{"formula": "gaseous ZrCl3(hfac)⁻", "case": "doublet, anion of: trichloro(hexafluoroacetylacetonato)zirconium", "xc": "ωB97X-D3(BJ)", "minimum Cl-Zr-O angle [deg]": 88, "largest angle subtended at Zr by Cl and O [deg]": 170, "O–Zr–O interatomic angle [deg]": 82}